With r2SCAN+U, we obtain for MgNiCo3O8 (#166) a rms displacement along one axis at 0 K (Mg) of 0.050 Å, a rms displacement along one axis at 0 K (Ni) of 0.039 Å, a rms displacement along one axis at 0 K (Co) of 0.034 Å and a rms displacement along one axis at 0 K (O) of 0.052 Å.

With r2SCAN+U+rVV10, we obtain for NiO2 (#186) a rms displacement along one axis at 0 K (Ni) of 0.034 Å and a rms displacement along one axis at 0 K (O) of 0.050 Å.

With r²SCAN, we obtain for diopside-type CaMgGe2O6 a rms displacement along one axis at 0 K (Ca) of 0.048 Å, a rms displacement along one axis at 0 K (Mg) of 0.050 Å, a rms displacement along one axis at 0 K (Ge) of 0.035 Å and a rms displacement along one axis at 0 K (O) of 0.056 Å.

Calculations on Ag3Bi3MnSe8 (#166) with r2SCAN+rVV10 yield a rms displacement along one axis at 0 K (Ag) of 0.048 Å, a rms displacement along one axis at 0 K (Bi) of 0.037 Å, a rms displacement along one axis at 0 K (Mn) of 0.047 Å and a rms displacement along one axis at 0 K (Se) of 0.048 Å.

With r²SCAN, we obtain for Tb3GaO6 (Cmc21) a rms displacement along one axis at 0 K (Tb) of 0.030 Å, a rms displacement along one axis at 0 K (Ga) of 0.036 Å and a rms displacement along one axis at 0 K (O) of 0.054 Å.

With r²SCAN, we obtain for NbO2 (P21/c) a rms displacement along one axis at 0 K (Nb) of 0.031 Å and a rms displacement along one axis at 0 K (O) of 0.053 Å.

With r2SCAN+U, we obtain for BiNi2InO6 (R3) a rms displacement along one axis at 0 K (Bi) of 0.026 Å, a rms displacement along one axis at 0 K (Ni) of 0.038 Å, a rms displacement along one axis at 0 K (In) of 0.033 Å and a rms displacement along one axis at 0 K (O) of 0.053 Å.

Calculations on Sc6SbO12 (#148) with r²SCAN yield a rms displacement along one axis at 0 K (Sc) of 0.044 Å, a rms displacement along one axis at 0 K (Sb) of 0.029 Å and a rms displacement along one axis at 0 K (O) of 0.056 Å.